First-principles data

TASK run on SrCaO2 (No. 123), (110) slab, film thickness 22.3 Å finished: ionization potential (IP) = 3.30 eV
hybrid DFT (HSE06) run on Ba5Sr4Mg (No. 123), (110) slab, film thickness 6.1 Å (remark: doubtful: it includes the strain energy of another functional's geometry) finished: specific surface energy = 0.31 J/m2
WC run on CoCuSn4 (No. 166) finished: near-Fermi-level density of states (DOS, window half-width ≈ 0.2 eV) = 0.437 states/eV per atom
DFT (r2SCAN) run on GaAl2P2Sb (No. 44), neutral Sb-on-Ga antisite, 30-atom supercell, referenced to the pure elements finished: defect formation enthalpy ΔHf = 2.27 eV
vdW-DF-cx run on NbS3-I, freestanding sheet, 2-layer slab finished: ionization potential (IP) = 4.79 eV
DFT (LDA) run on ZnSn2Bi (No. 160), (11-20) slab, film thickness 4.4 Å (remark: doubtful) finished: near-Fermi-level density of states (DOS, window half-width ≈ 0.2 eV) = 0.211 states/eV per atom
DFT (r2SCAN) run on SrSnS2 (P21/m) finished: computed lowest direct bandgap = 0.570 eV
hybrid DFT (HSE06) run on double perovskite Ba2MgUO6, Pb on the Mg site, 1 of 4 replaced finished: computed energy gap between occupied and unoccupied states = 2.175 eV
HSE06+D3 run on Sb2SeTe2 (C2/m), sheet, 2 layers finished: electron affinity = 4.37 eV
DFT-PBEsol run on YScNb2Ge2 (P4mm), neutral Sc-on-Y antisite, 24-atom cell, from the pure elements finished: defect formation enthalpy ΔHf = 0.05 eV
DFT-PBEsol run on AuGeP2 (No. 122), neutral P vacancy, cell size N_atoms = 32 finished: near-Fermi-level density of states (DOS, window half-width ≈ 0.4 eV) = 0.423 states/eV per atom
rMS-RPBEl run on Zr4CoCu3 (No. 25), neutral Zr vacancy (next to 7 Cu), cell size N_atoms = 32 finished: near-Fermi-level density of states (DOS, window half-width ≈ 0.4 eV) = 0.949 states/eV per atom
DFT-PBEsol run on In3SbS6 (P21/m) finished: arithmetic mean of the Voigt and Reuss shear moduli = 18.51 GPa, modulus of elasticity (Hill average) = 45.95 GPa, Poisson's ratio (Voigt–Reuss–Hill average) = 0.241, longitudinal sound velocity vl (polycrystalline) = 3.363 km s⁻¹, transverse elastic wave velocity in the polycrystal = 1.963 km s⁻¹
DFT (r2SCAN) run on CrMnPd6 (No. 123), Fe on the Mn site, 1 of 4 replaced finished: ΔE_sub = 0.85 eV
MACE-MPA-0 (machine-learned potential) run on AcCN2F (No. 11), Ge on the C site, 1 of 6 replaced finished: ΔE_sub = 3.09 eV
PET-OMAD-S (machine-learned potential) run on Pd2SnSe3 (No. 147), neutral Se vacancy, 36-atom supercell, referenced to the pure elements finished: defect formation enthalpy ΔHf = 1.74 eV
DFT-PBEsol run on TaMoSi (No. 62), (100) slab, film thickness 6.8 Å finished: specific surface energy = 3.27 J/m2
r2SCAN+rVV10+SOC run on RhPt4 (No. 166) finished: computed band gap = 0.00 eV
PBEsol+DMFT run on Co3Cu5 (No. 10) finished: largest long-lived d-shell local moment in the paramagnetic state = 1.054 μB, max. d-shell μ_inst = 1.646 μB, mass enhancement m*/m = 2.909
r2SCAN+rVV10 run on CaLaCo4Ge4 (P4/mmm) (remark: doubtful: it includes the strain energy of another functional's geometry) finished: E_f = -0.47 eV/atom
DFT (LDA) run on Sr3PbO4 (No. 221) finished: effective mass of electrons = 0.33 m0
EV93 run on Zr4Co7Ge6 (No. 229) finished: near-Fermi-level density of states (DOS, window half-width ≈ 0.4 eV) = 0.575 states/eV per atom
r2SCAN+SOC run on PdAl (No. 198), Zn on the Al site, 1 of 16 replaced finished: ΔE_sub = 0.97 eV
DFT (r2SCAN) run on HgGeO3 (No. 167) finished: V/N = 10.7 A^3/atom